At the r2SCAN level, a defect pair of N incorporated on the Se sublattice and N incorporated on the Se sublattice in 2H-WSe2 (2H polytype, at the measured lattice, charge 0, Cs symmetry, local vibrational mode: the 5th highest of 8) shows a ¹⁴N → ¹⁵N isotope shift of the harmonic frequency with both defect N atoms substituted of -17.8 cm-1.
According to LDA, single-layer GaInSeTe2 with the α-In2Se3 structure, layer sequence Te–Ga–Se–In–Te from the bottom (top-tetrahedral reversed form strained to the lattice of the bottom-tetrahedral polar form) (remark: not checked against measurements) has an absolute VBM position (referenced to the vacuum above) of -4.979 eV and an E_CBM − E_vac (top side) of -4.310 eV.
According to LDA, t-ZrO2:Sc (P42/nmc) with 12.5% Sc on the cation sublattice and 3.12% charge-compensating V_O on the O sublattice (epitaxially strained to the (001) plane of the polar phase at -2% biaxial strain, in its own lowest-energy orientation, single Zr28Sc4O62 SQS) (remark: not checked against measurements) has a smallest of the three pseudocubic lattice parameters of 4.924 Å, a middle pseudocubic lattice parameter of 5.045 Å and a longest pseudocubic axis of 5.088 Å.
At the HSE06 level, O-deficient site (V_O) with added N close to the a-Al2O3/a-InGaZnO4 interface (within non-crystalline Al2O3, 0.6 Å from interface no. 1) (remark: one site in one model; the passivant doesn't stay bonded at the defect; includes a wider rearrangement of the stack; its depth differs with its charge; this method missed its lab check) shows a thermodynamic transition level ε(+4/-1) relative to the valence band maximum of amorphous InGaZnO4 of 1.94 eV.